DFT results

rhombohedral In2TeSe (R3m, #160); MACE-MPA-0+D3(BJ) (machine-learned potential); enthalpy of formation -0.37 eV/atom
triclinic NbTaAl2N4O2 (P1, #1), C(N) (site 3 of 4), 1-in-12 replacement; DFT (PBEsol); computed largest gap near EF 2.143 eV; computed highest occupied to lowest unoccupied eigenvalue gap 0.571 eV